DFT results

DD-PBE0 run on an interstitial O2 molecule in amorphous In-Ga-Zn oxide (In:Ga:Zn = 10:1:1), at a site beside a void where it rests at charge 0 as a triplet O2 molecule, with O bonded to no metal, and O bonded to In at 2.43 Å (remark: a learned potential made the glass; not checked against measurements, and a related check on crystals missed; one site in one model) finished: transition level below conduction band (0/-2) = 0.66 eV, transition level below conduction band (0/-1) = 0.83 eV, transition level below conduction band (-1/-2) = 0.50 eV
HSE06 run on molecular O2 interstitial defect in amorphous InGaO (In/Ga = 1/2), at a site next to a void, relaxing in charge state 0 to triplet O2 with one O–Ga bond of 2.26 Å and the other O not bonded to any metal (remark: a learned potential made the glass; not checked against measurements, and a related check on crystals missed; one site in one model) finished: transition level below conduction band (0/-2) = 0.85 eV, transition level below conduction band (0/-1) = 1.27 eV, transition level below conduction band (-1/-2) = 0.44 eV
HISS run on single Cl-for-O substitution in amorphous-phase Ga2O3, in place of an O atom that had three Ga nearest neighbors at 1.86, 1.86 and 1.89 Å (remark: a learned potential made the glass; not checked against measurements; one site in one model; may include the glass's own relaxation; includes a lasting rearrangement of the glass) finished: transition level below conduction band (+1/-1) = 0.40 eV
HISS run on single Cl-for-O substitution in amorphous-phase InGaZnO4, O site, original bond lengths 1.97 Å (Zn) and 2.06, 2.20, 2.21 Å (In) (remark: a learned potential made the glass; not checked against measurements; one site in one model) finished: transition level below conduction band (+1/-1) = -0.02 eV
HSE06 run on F_O in amorphous In-Ga-Zn-O (In:Ga:Zn = 2:1:2), first shell of the O site before the defect is introduced: Ga at 1.90 Å, In at 2.04 and 2.11 Å (remark: a learned potential made the glass; not checked against measurements; one site in one model) finished: transition level below conduction band (+1/-1) = -0.78 eV
DD-PBE0 run on interstitial O in amorphous In-Ga-Zn-O with an In:Ga:Zn atomic ratio of 1:2:1, at a site where it rests at charge 0 as a peroxide ion, with O bonded to Ga at 1.91 Å, Zn at 1.94 Å, and O bonded to Ga at 1.87 Å (remark: a learned potential made the glass; not checked against measurements, and a related check on crystals missed; one site in one model) finished: transition level below conduction band (0/-2) = 1.56 eV, transition level above valence band (0/-2) = 2.28 eV
HSE06 run on missing oxygen atom in amorphous Ga-Zn oxide with an Ga-to-Zn atomic ratio of 1:2, independent structural model 5 with 156 atoms (remark: a learned potential made the glass; not checked against measurements; the RPA puts such levels lower in energy) finished: transition level below conduction band (+2/0, between each charge's most stable site) = 0.18 eV
DD-PBE0 run on missing oxygen atom in amorphous In-Zn oxide with an In-to-Zn atomic ratio of 2:1, independent structural model 8 with 168 atoms (remark: a learned potential made the glass; not checked against measurements) finished: transition level below conduction band (+2/0, between each charge's most stable site) = -0.45 eV
DD-PBE0 run on interstitial O in amorphous In-Ga-Zn-O with an In:Ga:Zn atomic ratio of 4:2:3, at a site where it rests at charge 0 as a peroxide ion, with O bonded to Ga at 1.96 Å, Zn at 2.07 Å, and O bonded to Zn at 2.19 Å, In at 2.29 Å, In at 2.37 Å (remark: a learned potential made the glass; not checked against measurements, and a related check on crystals missed; one site in one model) finished: transition level below conduction band (0/-2) = 0.80 eV, transition level above valence band (0/-2) = 2.30 eV
r2SCAN run on F_O in amorphous In-Ga-Zn-O (In:Ga:Zn = 2:1:1), O site, d(O–Zn) = 1.91, 1.95 Å and d(O–In) = 2.13, 2.14 Å in the pristine structure (remark: a learned potential made the glass; not checked against measurements; one site in one model; may include the glass's own relaxation; in a larger cell the conduction band may take its electrons; includes a lasting rearrangement of the glass) finished: transition level below conduction band (+1/-1) = -0.73 eV
HISS run on N on O's site in amorphous In-Ga-Zn oxide (In:Ga:Zn = 5:1:3), at an O site originally bonded to Ga at 1.79 Å, Zn at 1.88 Å, In at 2.10 Å (remark: a learned potential made the glass; not checked against measurements, and a related check on crystals missed; a single hole may be bound too weakly; one site in one model) finished: transition level below conduction band (+1/0) = 0.41 eV, transition level below conduction band (0/-1) = 0.07 eV, transition level above valence band (+1/0) = 2.55 eV, transition level above valence band (0/-1) = 2.89 eV
r2SCAN run on peroxo defect of charge +2 arising from hole self-trapping in noncrystalline Ga-Zn oxide (Ga:Zn molar ratio 5:1), on atoms at most a few Å from an O site at the VB maximum, starting bond distances to Ga/Ga/Zn = 1.83/1.84/2.01 Å (remark: a learned potential made the glass; not checked against measurements, and a related check on crystals missed; a single hole may be bound too weakly; one site in one model; a lower form of another sort isn't counted) finished: transition level below conduction band (+2/+1) = 2.07 eV, transition level above valence band (+2/+1) = 0.31 eV